Simulation summary

optB88-vdW//r2SCAN+rVV10 predicts that the reaction C4H10O3P* + H2O → BuPO3H2 + OH* at a full inhibitor layer of butylphosphonic acid (bound by BuPO3H2 + OH* → PC4H10O3* + H2O; 3.4 per nm²) on a-SiO2 with an OH site density of 4.1 sites/nm² (1.45 nm² periodic slab model) (remark: r2SCAN+rVV10 missed its lab check on layers' densities and losses; one patch of a glass that a learned potential made; the saddle covers only part of the step; the slab has a lower form; the top comes before the co-reactant splits) has an activation barrier (from the adsorbed state) of 1.35 eV and a transition-state energy (relative to the separated reactants) of 0.44 eV. r2SCAN+rVV10 predicts that the reaction SiHCl3(g) → SiCl3* + H* (dissociative adsorption) at the two atoms of the upper terrace's last dimer (bare Si and bare Si) on otherwise H-covered Si(001)-2×1 with rebonded SB steps (4.73 nm² cell) (remark: this method missed its lab check on barriers) has an activation barrier (from the adsorbed state) of 0.38 eV, a transition-state energy (relative to the separated reactants) of 0.04 eV, a reverse barrier of 2.48 eV and an overall barrier (largest rise from any state to a later one) of 0.38 eV. HSE06-D3(BJ)//r2SCAN+rVV10 gives the reaction H* + H* → H2(g) (recombinative desorption) at neighbouring atoms of two dimers in one row (Ge-H and Si-H) on otherwise clean Ge(001)-2×1 (2.56 nm² cell) (remark: r2SCAN+rVV10 missed its lab check on barriers) an activation barrier of 1.81 eV and a reverse barrier (from the adsorbed products) of 0.48 eV.